Calculated properties

With PBEsol ΔSCF on r2SCAN+rVV10 geometries, we obtain for a C atom (in C2H5S; bonded to 2 H, C and S) of reacted EtSH (split into C2H5S (on La) and H (on O)) on (0001) face of hexagonal-phase La₂O₃ after hydroxylation, with OH at an areal density of 10.0 nm⁻² (at a coverage of 0.83/nm²) (remark: its lab check passed, but had no case like this; one of several forms of this termination; the surface is metastable, as it has a lower form; other products may be lower; a little less sure, as it converged slowly) an E_B(C 1s) (adsorbate-free surface E_vac = 0, calibrated to one experimental line) of 289.09 eV.
Calculations on a C atom (in C4F3; bonded to F and C, and to Si and Ti of the surface) of reacted hexafluorobutadiene (split into C4F3 (on Si and Ti) and 3 × F (on Ti)) on pristine C54 TiSi₂(001) (at a coverage of 0.64/nm²) with r2SCAN ΔSCF on r2SCAN+rVV10 geometries (remark: its lab check passed, but had no case like this; the thin slab distorts; the surface is metastable, as it has a lower form; other products may be lower) yield a C 1s binding energy (referenced to the Fermi level, calibrated to one measured line) of 285.25 eV.
Calculations on a C atom (bonded to 3 H and C; one of 2 alike) of intact adsorbed tricarbonyl(2,3-dimethylbutadiene)ruthenium on hydroxylated monoclinic HfO2(-111), with 2.3 terminal OH and 2.3 bridging OH per nm² (coverage 0.76 per nm²) with HSE06 ΔSCF on r2SCAN+rVV10 geometries (remark: its lab check passed, but had no case like this) yield an E_B(C 1s) (adsorbate-free surface E_vac = 0, calibrated to one experimental line) of 290.29 eV.
Calculations on a C atom (bonded to H and 2 C, and to Mo of the surface; C-C 1.43 to 1.46 Å, C-surface Mo 2.21 Å; one of 2 alike) of intact adsorbed benzaldehyde on clean (110) surface of molybdenum (at a coverage of 0.89/nm²) with PBEsol ΔSCF on r2SCAN+rVV10 geometries (remark: its lab check passed, but had no case like this) yield a C 1s binding energy (referenced to the Fermi level, calibrated to one measured line) of 284.10 eV.
With PBEsol ΔSCF on r2SCAN+rVV10 geometries, we obtain for a C atom (in C2H6Al; bonded to 3 H and Al; one of 2 alike) of reacted AlHMe2 (split into C2H6Al (on O) and H (on Si)) on a-SiO₂ functionalized with OH at 4.1 groups/nm² (at a coverage of 0.69/nm²) (remark: its lab check passed, but had no case like this; one small patch, and a learned potential made the glass; the surface is metastable, as it has a lower form; other products may be lower) an E_B(C 1s) (adsorbate-free surface E_vac = 0, calibrated to one experimental line) of 288.86 eV.
Calculations on a C atom (in C12H33HfN4; bonded to 2 H, N and C; C-N 1.48 Å, C-C 1.51 Å) of reacted Hf(NEtMe)4 (turned into C12H33HfN4 (with H from the slab, on O)) on OH/H-terminated Si(100)-(2×1) (one of each per dimer, all OH on the same side of the dimer row) (at a coverage of 0.42/nm²) with PBEsol ΔSCF on r2SCAN+rVV10 geometries (remark: its lab check passed, but had no case like this; other products may be lower) yield an E_B(C 1s) (adsorbate-free surface E_vac = 0, calibrated to one experimental line) of 290.59 eV.
Calculations on a C atom (bonded to 3 H and Al) of intact adsorbed AlMe3 on clean (111) surface of rhodium (at a coverage of 1.01/nm²) with RPBE ΔSCF on r2SCAN+rVV10 geometries (remark: its lab check passed, but had no case like this) yield a C 1s binding energy (referenced to the Fermi level, calibrated to one measured line) of 283.34 eV.
With r2SCAN ΔSCF on r2SCAN+rVV10 geometries, we obtain for a C atom (in C11H24HfN3, which has no bond to the surface; bonded to 3 H and N; 3.9 Å above the adsorbate-free surface's top heavy atom) of reacted HfCp(NMe2)3 (turned into C11H24HfN3 (with H from the slab, with no bond to the surface)) on Ru(0001) fully covered with fcc-site H (at a coverage of 0.99/nm²) (remark: its lab check passed, but had no case like this; other products may be lower; the hole is probably overscreened in this small cell; a charge-transfer final state, so the main line may lie higher) a C 1s binding energy (referenced to the Fermi level, calibrated to one measured line) of 286.44 eV.
With RPBE ΔSCF on r2SCAN+rVV10 geometries, we obtain for a C atom (bonded to 3 H and N; C-N 1.48 Å; one of 5 alike) of intact adsorbed Al(NMe2)3 on bare NiAl(110) (coverage 1.08 per nm²) (remark: its lab check passed, but had no case like this) a C 1s binding energy (referenced to the Fermi level, calibrated to one measured line) of 285.39 eV.
Calculations on a C atom (in C5MoO5; bonded to O and Mo; one of 3 alike) of reacted Mo(CO)6 (split into C5MoO5 (on W) and CO (on W)) on bare W(110) (coverage 0.88 per nm²) with RPBE ΔSCF on r2SCAN+rVV10 geometries (remark: its lab check passed, but had no case like this; other products may be lower) yield a C 1s binding energy (referenced to the Fermi level, calibrated to one measured line) of 285.71 eV.
With r2SCAN ΔSCF on r2SCAN+rVV10 geometries, we obtain for a C atom (bonded to 3 H and N; one of 6 alike) of intact adsorbed Al(NMe2)3 on bare RuAl(110) (coverage 1.00 per nm²) (remark: its lab check passed, but had no case like this) a C 1s binding energy (referenced to the Fermi level, calibrated to one measured line) of 285.47 eV.
Calculations on a C atom (in C4H12NSi; bonded to 3 H and N; one of 2 alike) of reacted SiMe2(NMe2)2 (split into C4H12NSi (on Al and O) and C2H6N (on Al)) on bare (0001) surface of α-Al₂O₃ (at a coverage of 0.73/nm²) with r2SCAN ΔSCF on r2SCAN+rVV10 geometries (remark: its lab check passed, but had no case like this; other products may be lower) yield an E_B(C 1s) (adsorbate-free surface E_vac = 0, calibrated to one experimental line) of 290.91 eV.
Calculations on a C atom (bonded to O and 3 C) of gaseous tert-butanol (tBuOH) (isolated molecule) with r2SCAN ΔSCF on r2SCAN+rVV10 geometries yield a C 1s binding energy (referenced to the vacuum level, calibrated to one measured line) of 292.21 eV, an E_B(C 1s) − E_B(C 1s of C bonded to 4 H in gas-phase CH₄) of 1.36 eV, a C 1s XPS shift due to initial-state effects, relative to C with 4 bonded H neighbors in CH₄ vapor of 2.21 eV and an electronic relaxation part of the carbon 1s XPS shift, referenced to C attached to 4 H in CH₄ vapour of -0.85 eV.
Calculations on a C atom (in CF; bonded to F, and to O and Ga of the surface) of reacted CF2 (split into CF (on Ga and O) and F (on Ga and Zn)) on bare amorphous InGaZnO4 (coverage 0.86 per nm²) with r2SCAN ΔSCF on r2SCAN+rVV10 geometries (remark: its lab check passed, but had no case like this; one small patch, and a learned potential made the glass; other products may be lower; less sure, as electrons probably drifted into a level that the hole pulls down) yield an E_B(C 1s) (adsorbate-free surface E_vac = 0, calibrated to one experimental line) of 295.04 eV.
With PBEsol ΔSCF on r2SCAN+rVV10 geometries, we obtain for a C atom (in C12H33HfN4; bonded to 3 H and N; one of 4 alike) of reacted Hf(NEtMe)4 (turned into C12H33HfN4 (with H from the slab, on O and Zr)) on hydroxylated (-111) surface of monoclinic ZrO₂ with 4.5 bridging OH groups per nm² (at a coverage of 0.75/nm²) (remark: its lab check passed, but had no case like this; other products may be lower) an E_B(C 1s) (adsorbate-free surface E_vac = 0, calibrated to one experimental line) of 290.23 eV.